## CuSe (space group R3m)
PBEsol results
average DOS within approximately ±0.2 eV of the Fermi level: 0.749 states/eV per atom

## CuVTi (space group Cmmm, #65)
HSE06 results
remark: without LO-TO splitting
highest-frequency Γ mode without LO–TO splitting: 341 cm-1

## NiPt6In (space group P4/mmm)
r2SCAN+rVV10 results
average DOS within approximately ±0.2 eV of the Fermi level: 1.225 states/eV per atom

## Na2H4InO4I (space group P4/nmm, #129)
PBEsol results
electron effective mass: 0.37 m_0

## Au2Pd6V (space group C2/m, #12)
HSE06 results
total magnetic moment per atom: 0.22 Bohr magnetons per atom

## C7H10NO5P (space group P-1, #2)
rVV10 results
softest optical mode frequency at q = 0 (negative if unstable): 43.58 cm-1

## Ga2Ir3Fe (space group P4/mmm, #123), biaxial ε∥ = +1%, (110) plane
SevenNet-0 (machine-learned potential) results
total energy per atom referenced to zero strain: 2.187 meV/atom
mean in-plane normal stress in the tension-positive convention: 2.417 GPa

## CuYSi (space group P63/mmc, #194)
rev-vdW-DF2 results
average DOS within approximately ±0.2 eV of the Fermi level: 0.426 states/eV per atom

## AlCu3Ni3Rh (space group R3m, #160)
r2SCAN results
formation enthalpy: -0.08 eV/atom

## Pt2NiAl3 (space group I-42d)
LAK results
volume: 16.8 Å³/atom

## MnRu3Al2 (space group P4/mmm)
SevenNet-l3i5 (machine-learned potential) results
remark: not the ground state
volume: 13.4 Å³/atom

## In7Te10 (space group R32, #155), at 6 GPa
PBEsol results
orientationally averaged effective hole mass (harmonic average): 0.873 m_0

## Al2TaC2 (space group C2/c)
HSE06 results
remark: without LO-TO splitting
highest-frequency Γ mode without LO–TO splitting: 787 cm-1

## C14H4Se12 (space group P21, #4)
rVV10 results
orientationally averaged effective hole mass (harmonic average): 0.933 m_0

## Zr3Hf3Y4O18 (space group Cm, #8), at 5 GPa
BEEF-vdW results
orientationally averaged effective hole mass (harmonic average): 1.374 m_0

## SnLi8 (space group I4/mmm, #139)
HSE06 results
computed electronic band gap: 0.00 eV

## Ag2PbGeO4 (space group I222, #23)
vdW-DF-cx results
electron effective mass: 0.71 m_0

## ordered Hg0.5Zn0.5Te (space group Pm, #6)
PBEsol results
volume: 31.1 Å³/atom

## NiAs-type aluminum arsenide (space group P63/mmc, #194), -2% uniaxial deformation along [0001]
HSE06 results
computed electronic band gap: 0.00 eV
experimental value: unstrained AlAs (cubic, F-43m): band gap = 2.16 eV (indirect)

## Li2HgSiSSe3 (space group Cm)
HSE06 results
formation enthalpy: -0.86 eV/atom

## Al2Co4FeCr (space group R-3m, #166)
PBEsol results
volume: 11.2 Å³/atom

## Au3Ni4Cr (space group I4/mmm, #139), cell parameters taken from CrPt4Au3
r2SCAN results
average DOS within approximately ±0.2 eV of the Fermi level: 1.038 states/eV per atom
spin polarisation near the Fermi level: -45.28 %
largest atomic spin magnetic moment: 3.671 Bohr magnetons

## GeSi6C3 (space group R3m, #160), at 4.5 GPa
GFN1-xTB (tight binding) results
average DOS within approximately ±0.2 eV of the Fermi level: 0.356 states/eV per atom

## D022 vanadium trialuminide, shear strain of +3.6% between the [100] and [001] directions
HSE06 results
average DOS within approximately ±0.2 eV of the Fermi level: 0.114 states/eV per atom
total energy per atom referenced to zero strain: 6.652 meV/atom
shearing stress (τ): 4.111 GPa